hydroxylated (0001) surface of α-quartz SiO2 with 9.7 geminal Si-OH groups per nm², etch step (*O)2SiF2 + COF2(g) → (*O)SiF3 + *OCOF (COF2 breaking the Si-O back bond), supercell cross-section 1.44 nm²
functional: transition-state theory on HSE06-D3(BJ)//r2SCAN+rVV10 with a ωB97M-V cluster correction
remark: r2SCAN+rVV10 missed its lab check on barriers
log10 of the rate of crossing the barrier in s⁻¹ (from the gas at 1 Torr, per free site, 25 °C): -41.7
log10 of the rate of crossing the barrier in s⁻¹ (from the gas at 1 Torr, per free site, 250 °C): -24.0
log10 of the rate of crossing the barrier in s⁻¹ (from the gas at 1 Torr, per free site, 600 °C): -14.4
log10 of the rate constant of crossing the barrier in s⁻¹ (from the adsorbed state, 25 °C): -36.0
log10 of the rate constant of crossing the barrier in s⁻¹ (from the adsorbed state, 250 °C): -16.2
log10 of the rate constant of crossing the barrier in s⁻¹ (from the adsorbed state, 600 °C): -5.7

amorphous In-Ga-Zn-O (In:Ga:Zn = 1:3:2), Zn atom (bonded to 4 O at 1.91 to 2.11 Å), no defects, quench #4
functional: DFT-r2SCAN
remark: such values missed their lab check; a learned potential made the glass
quadrupole coupling C_Q of ⁶⁷Zn: 23.4 MHz
field-gradient asymmetry η: 0.62

MoSe2/WSe2/WSe2 trilayer with AbA BaB AcA stacking (bottom to top), bottom-up stacking notation, uppercase anions, strained into a commensurate 1×1 cell
functional: rev-vdW-DF2 with spin-orbit coupling
remark: not checked against measurements
share of the conduction band minimum on layer 2 from the bottom: 43 %
share of the conduction band minimum on layer 3 from the bottom: 11 %

H_i in a-In-Ga-Zn-O (In:Ga:Zn = 4:1:1), 174-atom supercell, sample 4
functional: HSE06 (relaxed in HSE06) + transition-state theory with r2SCAN prefactors
remark: a learned potential made the glass; the activation energy is too high, to judge by measurements
activation energy of the defect's diffusivity (charge +1, 100 to 400 °C): 1.41 eV
log10 of the diffusivity's Arrhenius prefactor in cm²/s (charge +1, 100 to 400 °C): -0.3

bare Mo(110) surface, reaction MoOCl4 → MoCl4* + O* at a full inhibitor layer of butanal (bound by butanal → C4H7O* + ½ H2; 5.9 per nm²), A = 1.54 nm², P = 10 Pa
functional: transition-state theory on optB88-vdW//r2SCAN+rVV10
remark: not checked against measurements; an unconfirmed saddle; each molecule is taken to wait as the bound ion; its electronic state is in doubt; the adsorbed precursor is ionized, so this holds only at about one per cell; with estimated vibrations
Arrhenius activation energy of the reaction from the adsorbed state (400 °C): 2.20 eV
log10 of the rate constant of the reaction from the adsorbed state in s⁻¹ (400 °C): -4.3
log10 of the forward rate per site in s⁻¹, ignoring the reverse reaction (400 °C): -4.3

4-layer-thick MoSe2 sheet with the atomic-plane sequence AbA BaB AcA CaC, stacking listed bottom to top, anions in uppercase
functional: DFT (LDA)
remark: not checked against measurements
mean electrostatic potential at layer 2's atoms minus layer 1's (from the bottom): 12.6 mV
mean electrostatic potential at layer 3's atoms minus layer 2's (from the bottom): -65.1 mV
mean electrostatic potential at layer 4's atoms minus layer 3's (from the bottom): -16.0 mV

amorphous In-Ga-O with In:Ga = 1:5, Ga atom (neighbours O at 1.90, 1.92, 1.93 and 2.06 Å; nearest metal Ga at 2.79 Å; 1.58 Å from the defect) at an O vacancy (charge +1; the missing O was bonded to 1 In and 2 Ga; nearest metals Ga at 1.6 Å, Ga at 1.7 Å, In at 2.6 Å, Ga at 3.3 Å and In at 3.7 Å)
functional: HSE06 on r2SCAN geometries
remark: not checked against measurements; a learned potential made the glass; this method's Ga and In couplings were 30 to 70% too small in two measured radicals; the isotropic part lacks core polarization; this form is never the stable one in HSE06
isotropic ⁶⁹Ga hyperfine coupling: 719 MHz
principal ⁶⁹Ga hyperfine value (smallest in size): 691 MHz
principal ⁶⁹Ga hyperfine value (middle in size): 692 MHz
principal ⁶⁹Ga hyperfine value (largest in size): 773 MHz

single Pt atom on freestanding pristine monolayer MoTe2 in the 1H phase
functional: HSE06+rVV10 on r2SCAN+rVV10 geometries
remark: not checked against measurements; a trap on the path costs more to leave
barrier to pass through the sheet from where it lands: 0.99 eV

organosilica glass (SiCOH) with equimolar CH3 and Si (model composition Si22C22O33H66), one CH4 molecule, transition state with a closest contact of 2.08 Å between two H atoms, at the bottleneck of one cell, centered 1.76 Å from the nearest atom of the glass before insertion
functional: r2SCAN+rVV10
remark: the glass is a bond-switching model; the gas only turns or shifts at the saddle; a lower path may be missing; the top is approximate, as no saddle converged
harmonic wavenumber of the guest with the glass held still (13th highest mode): 190 cm-1
harmonic wavenumber of the guest with the glass held still (14th highest mode): 170 cm-1

tetragonal (P42/nmc) phase of ZrO2 doped with Nd on 18.8% of cation sites, with 4.69% of the O sites vacant for charge compensation, fully relaxed, single Zr26Nd6O61 SQS
functional: DFT-HSE06
remark: not checked against measurements; the tetragonal cell is distorted, and is tetragonal only on average; nearer to cubic than to tetragonal
shortest edge of the pseudocubic cell: 5.177 Å
middle edge of the pseudocubic cell: 5.187 Å
longest edge of the pseudocubic cell: 5.201 Å

Ru at the coincidence interface of Rh(111) with β-Si3N4(0001), one solute atom per 1.56 nm², matched at 25:3 surface cells, rotated by 30°, Si3N4 strained by 2% and 2%
functional: RPBE
remark: not checked against measurements; an idealized interface, with no sites tried inside the Si3N4
segregation energy from a substitutional site in bulk Rh (negative if bound) (most stable site): -0.06 eV

hydroxylated (-111) face of monoclinic-phase HfO2 with singly coordinated OH at 2.3 nm⁻² and bridging OH at 2.3 nm⁻², gain peak (mostly the symmetric C-H stretch of CH3 bonded to C) in the infrared difference spectrum (after less before, reacting groups only, field normal to the surface, 20 cm-1 line width) of the step OH* + EtSH → SEt* + H2O, supercell cross-section 1.3 nm²
functional: r2SCAN+rVV10
remark: such values missed their lab check in r2SCAN+rVV10; the product may have lower forms
harmonic wavenumber: 3008 cm-1